## LiF (space group P63/mmc)
HSE06 results
calculated min. direct gap: 11.53 eV
experimental value: LiF (Fm-3m): band gap = 13.7 eV (single crystal, direct)

## Mn2Co4SiB (space group P4/mmm)
r²SCAN results
net spin moment: 1.13 μB/atom